Computed values

Crystal  Space group  System  Functional  Remark  Result
diamond-cubic germanium  Fd-3m  complex of C on a lattice site and Ga on a lattice site (CGe–GaGe), energetically preferred configuration in each charge state  DFT-r2SCAN  -  charge-state -1 relaxation volume, Fermi level pinned to the valence band edge -27.0 Å^3; ΔV_rel (q = -1, EF = EC) -34.5 Å^3; strain derivative of the defect formation energy, dE_f/dε, for biaxial tension in the (001) plane, q = -1, EF at the VBM 158 meV/%; strain sensitivity of the defect formation energy under [110] uniaxial tensile stress, signed minimum over orientations (q = -1, Fermi level at VBM) 76 meV/%; upper limit over orientations of the formation energy vs. tensile strain slope, uniaxial stress along [110], charge -1, Fermi energy at the valence band edge 78 meV/%
pristine bixbyite Y2O3(111)  -  etch step *OH + *OH → *O + H2O(g) (H2O forming from OH and a neighbouring OH; once the site has reacted with 2 HCl), periodic slab with a lateral area of 1.94 nm²  r2SCAN+rVV10  the saddle may be that of another motion; so low a frequency is only rough  lower limit on the imaginary-mode frequency νi at the saddle point 105 cm⁻¹
ordered Hf0.5Zr0.5O2  Pc  complex of a Sc-for-Hf substitution and an Y-for-Hf substitution (ScHf–YHf), polar orthorhombic phase, Hf and Zr in alternate (001) planes, charge -1, spin 1/2, about C1 symmetry, nucleus: Zr with 7 O at 2.04 to 2.24 Å, 2.14 Å from the atom with the most spin  PBEsol on HSE06 geometries  this charge is never the stable one  e²qQ/h (⁹¹Zr) 16.9 MHz; integrated spin magnetization in the atom's Voronoi volume -0.007 electrons
rock salt magnesium monoxide  -  complex of a Na-for-Mg substitution and a Na-for-Mg substitution (NaMg–NaMg), energetically preferred configuration in each charge state  HSEsol  not checked against measurements  charge-state -1 relaxation volume, Fermi level pinned to the valence band edge 10.8 Å^3; ΔV_rel (q = -1, EF = EC) 0.7 Å^3
O interstitial near the amorphous HfO2/amorphous InGa3Zn2O8 interface  -  0.1 Å past interface 2 into the amorphous HfO2, for q = +2 bound to 1 In + 2 O, for q = -2 bound to 2 Ga + 1 In + 1 Zn  DFT-HSE06  one site in one model; the defect moves or rebonds away from this site; its depth differs with its charge  net spin magnetic moment in charge state +1 1 μB; shortest bond distance from the O atom, to a neighbouring Ga, charge state +1 1.885 Å; IAO charge on the oxygen atom (q = +1) -0.93 e; largest atomic Hirshfeld spin population, on O, charge state +1 0.48 μB
the reaction CH3CH* → CH3C* + H* on Si/Ti-terminated Ti5Si3(0001)  -  -  rev-vdW-DF2  this method missed its lab check; the program warned about an electronic state  Ea from the adsorbed reactant 0.47 eV
uncovered (0001) face of ruthenium  -  C atom (bonded to 3 H and C; one of 6 alike) of intact adsorbed 2,2,6,6-tetramethyl-3,5-heptanedione (enol), coverage = 0.63/nm2  r2SCAN+rVV10  -  distance from C to its nearest bonded H neighbour 1.09 Å; longest C–H bond length 1.12 Å; C-C bond distance 1.53 Å; Δz above the uppermost heavy atom of the adsorbate-free surface 3.0 Å
cubic (zinc-blende) ZnS(110) with a 1:1 H2S:top-layer Zn ratio, one third of the H2S split to SH + H  -  Si atom (in C5H16NSi, which has no bond to the surface; bonded to 3 C and N) of reacted SiMe3(NMe2) (turned into C5H16NSi (with H from the slab, with no bond to the surface)), coverage = 0.82/nm2  PBEsol ΔSCF on r2SCAN+rVV10 geometries  not checked against measurements; the surface is metastable, as it has a lower form; other products may be lower  ΔBE(Si 2p3/2) vs. Si bonded to N and 3 C in Me3SiNMe2(g) 1.20 eV
amorphous InGaZnO_x (In/Ga/Zn molar ratio 2/1/1)  -  In atom (neighbours O at 2.06 and 2.10 Å; H at 2.04 Å; nearest metal Zn at 3.03 Å; 2.04 Å from the defect) with the most spin in its sphere at an O vacancy holding one H (charge 0; as H on metal; the missing O was bonded to 1 In, 1 Ga and 1 Zn; nearest metals Ga at 1.7 Å, Zn at 1.9 Å, In at 2.5 Å, In at 3.7 Å and In at 3.9 Å)  HSE06 on r2SCAN geometries  not checked against measurements; a learned potential made the glass; it may ionize in a larger cell; this method's Ga and In couplings were 30 to 70% too small in two measured radicals; the isotropic part lacks core polarization; this form is never the stable one in HSE06  isotropic hyperfine constant A_iso of ¹¹⁵In 7746 MHz; ¹¹⁵In hyperfine interaction along the principal axis of weakest coupling 7656 MHz; intermediate-magnitude principal value of the ¹¹⁵In hyperfine tensor 7658 MHz; strongest principal hyperfine coupling to the indium-115 nucleus 7923 MHz
aqueous [Cu(C6H15NO3)(H2O)]²⁺  -  trigonal bipyramidal, doublet, ligand bound by 3 alcohol OH and 1 amine N, protonated at coordinated alcohol O ×3; ligand, in any protonation state: triethanolamine  B3LYP-D4/C-PCM with no outer waters  a structure keeps a stray imaginary mode  Cu-N(amino) bond length 2.023 Å; shortest bond length from Cu to the ligand's alcohol OH 2.081 Å; longest bond length from Cu to the ligand's alcohol OH 2.115 Å; Cu–OH2 bond length 1.991 Å
indium gallium oxide (amorphous, 1 In per 2 Ga)  -  O atom (neighbours Ga at 1.92 Å (which has 5 O), In at 2.13 Å (6 O), In at 2.20 Å (5 O); 3.28 Å from the defect) at an O vacancy holding one H (charge -1; as H on metal; the missing O was bonded to 2 In and 2 Ga; nearest metals In at 1.8 Å, Ga at 2.0 Å, In at 2.1 Å, Ga at 2.5 Å and Ga at 3.7 Å)  HSE06 ΔSCF on r2SCAN geometries  not checked against measurements; a learned potential made the glass; metals trap two of the electrons, and in HSE06 such forms are almost never as stable as charge +1; without the cell's charged background, about 0.2 eV higher per unit of positive charge  O 1s core-level shift (CLS) from the mean O binding energy in the pristine film -1.06 eV
H loss from CH2CH* to give C2H2* and H* on the Si-terminated (210) facet of HfSi (axis convention b < c < a)  -  -  RPBE//rev-vdW-DF2  -  Ea from the adsorbed reactant 1.15 eV
CH3O on Cp-precovered Ir(111) (1.9 Cp/nm²)  -  simulation cell of 1.61 nm² in the surface plane  rev-vdW-DF2  this method missed its lab check on clean surfaces; the layer has a lower arrangement that the search missed; the clean surface's cell may differ in width  change in adsorbate binding energy from the clean surface (positive = weakened, negative = strengthened) -0.04 eV
AgCl(100) slab  -  reaction Ag(PMe3)* + Cl* → Ag vacancy + AgCl(PMe3)(g) at a top Ag atom (originally bonded to 4 Cl), lateral cell area of 1.81 nm²  HSE06-D3(BJ)//r2SCAN+rVV10  not checked against measurements; the whole slab distorted, so it may not be the real surface  energy required for desorption of the etch product 2.41 eV
Cl grain-boundary diffusion in fcc Au along the Σ5 (210)[001] symmetric tilt boundary  -  -  DFT-r2SCAN  this method missed its lab check  energy of substitutional Cl relative to the lowest-energy Cl configuration there 0.07 eV; E(Cl_Au + V_Au pair) − E(most stable Cl state there) 0.00 eV; energy of the Cl interstitial/interstitialcy relative to the lowest-energy Cl configuration there 0.36 eV
the reaction TiF4(g) + 6 SiH3Cl(g) → TiSi2(s) + SiF4(g) + 3 SiH2Cl2(g) + 6 H2(g)  -  -  RPBE//rev-vdW-DF2  this method missed its lab check, putting depositions too far uphill  reaction energy without zero-point or thermal corrections -0.69 eV; ΔG_rxn (200 °C, each gas at 1 bar) -1.97 eV; ΔG_rxn (300 °C, each gas at 1 bar) -2.20 eV; ΔG_rxn (400 °C, each gas at 1 bar) -2.45 eV
zirconium (Zr)  P63/mmc  B at a vacancy trap site, B coordinated by 6 Zr  DFT-r2SCAN  -  lowest of the three local vibrational mode energies of B (host atoms fixed) 62 meV; B vibrational energy ħω (middle of three modes, frozen host lattice) 67 meV; highest of the three localised-mode energies of boron (frozen host) 68 meV
gaseous ZnEt(OH)  -  name: ethyl(hydroxo)zinc  G0W0@ωB97X-D3(BJ)//ωB97X-D3(BJ)  -  vertical ionization energy from occupied level 1 (counted from the HOMO, degenerate levels as one) 10.1 eV
bare (110) face of In0.5Ga0.5As  -  surface Ga atom (bonded to 3 As, and to O of the adsorbate; 0.6 Å below the adsorbate-free surface's top heavy atom) beside intact adsorbed RuO4, coverage = 0.69/nm2  r2SCAN+rVV10  the alloy is an ordered stand-in; a bond of the surface opens  distance from Ga to its nearest bonded As neighbour 2.44 Å; longest Ga–As bond length 2.54 Å; Ga–O bond length to the adsorbate 1.96 Å
bare Si0.5Ge0.5(100) with buckled dimers (p(2×2))  -  etch step (*Ge)2(*SiF)GeF → (*Ge)2GeF2 + *Si (F moving from its neighbour; once the site has reacted with 1 F2), periodic slab with a lateral area of 1.22 nm²  transition-state theory on RPBE//r2SCAN+rVV10  r2SCAN+rVV10 missed its lab check on barriers; one random arrangement of the alloy  common logarithm of the barrier-crossing rate coefficient in s⁻¹ at 25 °C -25.8; common logarithm of the barrier-crossing rate coefficient in s⁻¹ at 250 °C -9.0; common logarithm of the barrier-crossing rate coefficient in s⁻¹ at 600 °C -0.1
the reaction Pt(CH3)3Cp(g) + 23 H2O2(g) → Pt(s) + 8 CO2(g) + 30 H2O(g)  -  -  ωB97M(2) with measured sublimation enthalpies  the same calculation in ωB97M-V missed its lab check  ΔH_rxn(298 K) -77.78 eV
amorphous TiSi2O6  -  one Ar atom  r2SCAN+rVV10  not checked against measurements; a learned potential made the glass; in some cells counted from a lower form of the glass  insertion energy at the most favorable site (from the gas phase, negative when bound, median across 5 cells) -0.27 eV; zero-point-corrected solution energy at the lowest-energy site (gas-phase reference, negative when bound, median over 5 cells) -0.26 eV
gaseous PdCpF  -  name: (cyclopentadienyl)fluoropalladium  binary-encounter-Bethe (BEB) theory on G0W0 levels//ωB97X-D3(BJ)  not checked against measurements; a ground state's spin is unsure  Maxwellian EII rate coefficient at kT_e = 2 eV 5.6e-16 m³/s; Maxwellian EII rate coefficient at kT_e = 3 eV 4.1e-15 m³/s; Maxwellian EII rate coefficient at kT_e = 5 eV 2.5e-14 m³/s; Maxwellian EII rate coefficient at kT_e = 10 eV 1.3e-13 m³/s
BN  F-43m  Ba on B's site, in the growth that favours it most, with chemical potentials relative to the elements of -1.2 eV for Ba and -1.6 eV for B  r2SCAN with HSE06 band edges  not converged with the cell's size; not checked against measurements  formation energy (charge -1, Fermi level at VBM) 21.96 eV; midgap formation energy 19.07 eV
Zr substituted for Cu at the (211) twin boundary of θ-phase CuAl2  -  1 solute atom per 0.74 nm²  DFT-r2SCAN  not checked against measurements; a lower, rearranged form isn't counted; may depend strongly on the coverage  Rice-Wang change in cleavage work per impurity atom (negative when embrittling), impurity at its minimum-energy site on either cleaved surface -0.61 eV; change in work of separation per unit area (solute at its most stable site on either fracture surface) -0.13 J/m^2; solute segregation energy to the free surface of CuAl2, substitutional bulk reference, most favourable site on either fracture surface (negative favours segregation) -1.84 eV
C  Fd-3m  Zr on C's site, net spin 0 μB at charge 0 and 1 μB at charge -1  DFT-r2SCAN  from an extrapolated curve; such values missed their lab check  E_rel (q = -1, from the q = 0 geometry) 0.52 eV; SHR in charge state -1, from the geometry of charge state 0 23
amorphous InGaZnO_x (In/Ga/Zn molar ratio 3/1/1)  -  O atom (neighbours Ga at 1.90 Å (which has 4 O), In at 2.15 Å (5 O), In at 2.32 Å (6 O), In at 2.32 Å (6 O); 2.04 Å from the defect) at an O vacancy (charge +2; the missing O was bonded to 2 In and 1 Ga; nearest metals Ga at 1.8 Å, In at 2.0 Å, In at 2.5 Å, In at 3.4 Å and Zn at 3.5 Å)  r2SCAN with a full core hole  such values missed their lab check; a learned potential made the glass; includes a lasting rearrangement of the glass  ΔE_onset (O K-edge XAS, relative to the same atom without the defect) 0.49 eV; ΔE_centroid (O K-edge XAS, relative to the same atom without the defect) -0.06 eV
H-free amorphous silicon oxycarbide with 9 at.% C (Si42C10O64 model)  -  reaction Si-O + H2S → Si-SH + H-O of one molecule with one Si-O bond, a single typical 1.66 Å bond between the attacked Si (bound to 3 O, 1 C) and the leaving O (bound to 2 Si, bond angle 129°)  r2SCAN+rVV10  not checked against measurements; the glass is a bond-switching model  insertion energy of the intact molecule from the gas phase to a site beside the bond in the empty glass -0.44 eV
gas-phase dissociation LaEt2(OH)⁻ → LaEt2⁻ (rearranged) + OH  -  -  ωB97M-V//ωB97X-D3(BJ)  not checked against measurements  reaction energy for dissociation at 0 K 5.08 eV
(101) surface of α-cristobalite SiO2 with 4.9 Q³ silanols per nm²  -  reaction O-Si(NCO)3* + NH3 → O-Si(NCO)2(NH2)* + HNCO (co-reactant's ligand exchange; following O-H* + Si(NCO)4 → O-Si(NCO)3* + HNCO; the grafted Si is bonded to one O of the surface), periodic cell with a 1.63 nm² cross section  HSE06-D3(BJ)//r2SCAN+rVV10  other bonds change too; the reference surface relaxed to a lower form  theoretical E_LUMO − E_HOMO of the thin slab after the step (surface states counted, any volatile product removed) 6.98 eV; ε_HOMO of the product slab relative to the vacuum level after removal of any volatile product -8.05 eV; vacuum-referenced LUMO level of the slab after the step and desorption of any gaseous product -1.07 eV
bare (10-10) face of GaN  -  C atom (bonded to H and 2 C, and to Ga of the surface) of intact adsorbed Pt(MeCp)Me3, coverage = 1.01/nm2  HSE06 ΔSCF on r2SCAN+rVV10 geometries  its lab check passed, but had no case like this; partly dissociated, with a bond stretched by over 18%; at best metastable, as a reacted form is lower  C 1s core ionization energy (relative to the vacuum level of the surface with no adsorbate, calibrated using one experimental peak) 289.01 eV
wurtzite aluminium nitride  P63mc  Co-for-Al substitution (CoAl), charge -2, spin 1, about C1 symmetry, nucleus: Al with 4 N at 1.81 to 1.94 Å, 3.01 Å from the atom with the most spin  DFT-HSE06  the isotropic part lacks core polarization  isotropic hyperfine parameter a for ²⁷Al 2.27 MHz; ²⁷Al anisotropic hyperfine constant b (A∥ = a + 2b) 0.82 MHz